Computed values

compound & system & theory & remark & Fermi-referenced Ru 3d5/2 XPS binding energy calibrated to a single measured peak [eV] & ruthenium 3d5/2 core-electron binding energy shift (ΔCEBE) from the same level in the substrate [eV] \\
\hline
bare Ru(0001) & surface Ru atom (bonded to 9 Ru, and to O of the adsorbate; 0.1 Å above the adsorbate-free surface's top heavy atom; one of 2 alike) beside the adsorbed product of the step MoO2Cl2 → MoO2Cl* + Cl*, coverage 0.99 per nm² & PBEsol ΔSCF on r2SCAN+rVV10 geometries & its lab check passed, but had no case like this; the product may have lower forms & 279.92 & -0.07 \\